Simulation summary

According to DFT-r2SCAN, amorphous nickel-iridium-tantalum (67 at.% Ni, 22 at.% Ir and 11 at.% Ta) (remark: a learned potential made the glass; some cells are partly ordered; not converged) has a Seebeck coefficient (300 K) of 2.8 uV/K. At the DFT-r2SCAN level, melt-quenched amorphous tungsten-nitrogen (67 at.% W and 33 at.% N) (remark: a learned potential made the glass; not converged) shows a Seebeck coefficient (300 K) of -6.4 uV/K. At the DFT-r2SCAN level, amorphous Ni50Ti50 (remark: a learned potential made the glass; not converged) shows a Seebeck coefficient (300 K) of 4.1 uV/K. According to DFT-r2SCAN, melt-quenched amorphous tantalum-zirconium-nitrogen (61 at.% Ta, 26 at.% Zr and 13 at.% N) (remark: a learned potential made the glass; some cells are partly ordered; not converged) has a Seebeck coefficient (300 K) of 2.5 uV/K. At the DFT-r2SCAN level, amorphous nickel-tungsten-boron (50 at.% Ni, 15 at.% W and 35 at.% B) (remark: a learned potential made the glass; not converged) shows a Seebeck coefficient (300 K) of 1.1 uV/K. According to DFT-r2SCAN, melt-quenched amorphous nickel-zirconium-nitrogen (54 at.% Ni, 19 at.% Zr and 27 at.% N) (remark: a learned potential made the glass; the alloy has partly unmixed; not converged) has a Seebeck coefficient (300 K) of 7.8 uV/K. At the DFT-r2SCAN level, amorphous zirconium-platinum-silicon-phosphorus (68 at.% Zr, 5 at.% Pt, 8 at.% Si and 19 at.% P) (remark: a learned potential made the glass; not converged) shows a Seebeck coefficient (300 K) of 0.5 uV/K. According to DFT-r2SCAN, amorphous Ti57Cu33B10 (remark: a learned potential made the glass; not converged) has a Seebeck coefficient (300 K) of 0.5 uV/K. According to DFT-r2SCAN, amorphous titanium-molybdenum-tungsten-silicon (58 at.% Ti, 24 at.% Mo, 6 at.% W and 12 at.% Si) (remark: a learned potential made the glass; not converged) has a Seebeck coefficient (300 K) of 0.1 uV/K. According to DFT-r2SCAN, amorphous zirconium-iridium-tantalum (57 at.% Zr, 26 at.% Ir and 17 at.% Ta) (remark: a learned potential made the glass; not converged) has a Seebeck coefficient (300 K) of 1.4 uV/K. According to DFT-r2SCAN, melt-quenched amorphous W3SiN (remark: a learned potential made the glass; not converged) has a Seebeck coefficient (300 K) of -1.0 uV/K. At the DFT-r2SCAN level, amorphous Mo54B40W6 (remark: a learned potential made the glass; not converged) shows a Seebeck coefficient (300 K) of -2.6 uV/K. At the DFT-r2SCAN level, amorphous nickel-niobium (57.5 at.% Ni and 42.5 at.% Nb) (remark: a learned potential made the glass; not converged) shows a Seebeck coefficient (300 K) of 2.3 uV/K. According to DFT-r2SCAN, amorphous calcium-zirconium-silicon-boron (54 at.% Ca, 7 at.% Zr, 15 at.% Si and 24 at.% B) (remark: a learned potential made the glass; not converged) has a Seebeck coefficient (300 K) of -4.0 uV/K. At the DFT-r2SCAN level, amorphous W71Mg29 (remark: a learned potential made the glass; the alloy has partly unmixed; some cells are partly ordered; not converged) shows a Seebeck coefficient (300 K) of 1.9 uV/K. According to DFT-r2SCAN, amorphous nickel-tungsten-tantalum-boron (50 at.% Ni, 17 at.% W, 8 at.% Ta and 25 at.% B) (remark: a learned potential made the glass; not converged) has a Seebeck coefficient (300 K) of 0.1 uV/K. At the DFT-r2SCAN level, melt-quenched amorphous molybdenum-tungsten-silicon-boron (34 at.% Mo, 16 at.% W, 10 at.% Si and 40 at.% B) (remark: a learned potential made the glass; not converged) shows a Seebeck coefficient (300 K) of -1.0 uV/K. According to DFT-r2SCAN, amorphous nickel-iridium-phosphorus (63 at.% Ni, 28 at.% Ir and 9 at.% P) (remark: a learned potential made the glass; some cells are partly ordered; not converged) has a Seebeck coefficient (300 K) of 3.1 uV/K. At the DFT-r2SCAN level, amorphous titanium-tantalum-copper (55 at.% Ti, 30 at.% Ta and 15 at.% Cu) (remark: a learned potential made the glass; some cells are partly ordered; not converged) shows a Seebeck coefficient (300 K) of 2.9 uV/K. At the DFT-r2SCAN level, amorphous Ca55Mg45 (remark: a learned potential made the glass; not converged) shows a Seebeck coefficient (300 K) of 5.5 uV/K. According to DFT-r2SCAN, a-Mo7B3 (remark: a learned potential made the glass; not converged) has a Seebeck coefficient (300 K) of -3.1 uV/K.